α-alumina (space group #167), Ge–Cl defect pair (Ge$_{Al}$–Cl$_{O}$), charge -1, spin 1/2, about C1 symmetry, nucleus: O with 3 Al at 1.78 to 1.88 Å, 2.87 Å from the atom with the most spin by DFT-HSE06 => ¹⁷O HFC principal value A$_{ii}$ (lowest in magnitude) -8.68 MHz, intermediate-magnitude principal value of the ¹⁷O hyperfine tensor -8.87 MHz, largest-magnitude principal value of the ¹⁷O hyperfine tensor -17.1 MHz, core-polarization contribution to the ¹⁷O isotropic hyperfine coupling constant 1.95 MHz